With PBEsol, we obtain for a Ba5Ga(110) slab (P4/mmm) (11.7 Å thick) a work function of 2.4 eV.